Computed values

r2SCAN predicts that a Zn atom (bonded to 4 O; to 5 O without the defect; 3.75 Å from the defect) at an O vacancy with one H 4.0 Å away (charge -1; as H on metal; the missing O was bonded to 4 Zn; the metals nearest to the vacant site are In at 1.9 Å, Zn at 2.0 Å, Zn at 2.0 Å, Zn at 2.0 Å and In at 3.2 Å) in amorphous In-Zn mixed oxide with a molar In-to-Zn ratio of 1:5 (remark: such values missed their lab check; a learned potential made the glass; it may ionize in a larger cell; metals trap two of the electrons, and in HSE06 such forms are almost never as stable as charge +1) has a quadrupole coupling C_Q of ⁶⁷Zn of 20.2 MHz and a field-gradient asymmetry η of 0.41.
r2SCAN predicts that a Zn atom (bonded to 4 O; 3.22 Å from the defect) at an O vacancy (charge +2; the missing O was bonded to 3 In and 1 Zn; nearest metals In at 2.2 Å, Zn at 2.2 Å, In at 2.5 Å, In at 2.5 Å and Zn at 3.2 Å) in amorphous In-Zn oxide (In:Zn = 1:2) (remark: such values missed their lab check; a learned potential made the glass; includes a lasting rearrangement of the glass) has a quadrupole coupling C_Q of ⁶⁷Zn of 24.6 MHz and a field-gradient asymmetry η of 0.49.
r2SCAN predicts that a Zn atom (bonded to 4 O; 3.80 Å from the defect) at an O vacancy holding one H (charge +1; as H on metal; the missing O was bonded to 2 Ga and 1 Zn; nearest metals Ga at 1.9 Å, Ga at 2.0 Å, Zn at 2.6 Å, Zn at 3.0 Å and Zn at 3.4 Å) in amorphous Ga-Zn mixed oxide with a molar Ga-to-Zn ratio of 1:5 (remark: such values missed their lab check; a learned potential made the glass) has a quadrupole coupling C_Q of ⁶⁷Zn of -7.9 MHz and a field-gradient asymmetry η of 0.81.
LAK on r2SCAN geometries gives a Zn atom (bonded to 5 O; 3.72 Å from the defect) at an O vacancy holding two H (charge +2; as one H on metal and a hydroxyl; the missing O was bonded to 1 Ga and 3 Zn; nearest metals Ga at 1.7 Å, Zn at 2.3 Å, Zn at 2.8 Å, Zn at 3.0 Å and Zn at 3.4 Å) in amorphous Ga-Zn mixed oxide with a molar Ga-to-Zn ratio of 1:2 (remark: such values missed their lab check; a learned potential made the glass) a quadrupole coupling C_Q of ⁶⁷Zn of -13.5 MHz.
HSE06 on r2SCAN geometries gives a Zn atom (bonded to 4 O; 2.75 Å from the defect) at an O vacancy (charge +2; the missing O was bonded to 1 Ga and 3 Zn; nearest metals Ga at 2.0 Å, Zn at 2.1 Å, Zn at 2.7 Å, Zn at 2.8 Å and Ga at 3.4 Å) in amorphous In-Ga-Zn oxide (In:Ga:Zn = 1:3:6) (remark: such values missed their lab check; a learned potential made the glass) a quadrupole coupling C_Q of ⁶⁷Zn of 41.6 MHz.